Computed values

B2GP-PLYP-D3(BJ)//ωB97X-D3(BJ) gives gas-phase SnF4⁺ production via e⁻ + SnF4(NH3) → SnF4⁺ + NH3 + 2e⁻ (remark: not checked against measurements) a minimum energy thermochemically required for the reaction at 0 K of 15.42 eV.